Computed values

(112)-oriented As$_{4}$La$_{3}$Rh$_{7}$ surface in C2/m, #12 | DFT (r2SCAN) | work function Φ 3.72 eV
(11-20)-oriented Rh$_{3}$Y surface in P6$_{3}$/mmc, #194 | r2SCAN+rVV10 | work function Φ 3.98 eV
Fe7Ga in I4/mmm, (100) surface | DFT (r2SCAN) | work function Φ 4.76 eV
(110)-oriented Hf$_{4}$InRu$_{5}$ surface in P4/mmm, #123 | DFT (r2SCAN) | work function Φ 4.43 eV
(10-14)-oriented trigonal CTi$_{2}$ surface in R-3m, #166 | DFT (r2SCAN) | work function Φ 3.85 eV
(081)-oriented B$_{6}$Nb$_{3}$Ta$_{2}$ surface in Cmmm, #65 | DFT (r2SCAN) | work function Φ 4.53 eV
Zr5Pt3 in P63/mcm, (0001) surface | DFT (r2SCAN) | work function Φ 3.59 eV
(10-11)-oriented CaHg$_{2}$ surface in P6/mmm, #191 | r2SCAN+rVV10 | work function Φ 3.38 eV
(001)-oriented Se$_{4}$TaTi surface in P2/m, #10 | r2SCAN+rVV10 | work function Φ 5.10 eV
La3Bi2S in P-3m1, (10-12) surface | DFT (r2SCAN) | work function Φ 3.15 eV
(010)-oriented NbPtTe$_{5}$ surface in Cmcm, #63 | r2SCAN+rVV10 | work function Φ 4.88 eV
(101)-oriented C$_{12}$Cd$_{11}$N$_{24}$Na surface in C2/m, #12 | DFT (r2SCAN) | work function Φ 5.35 eV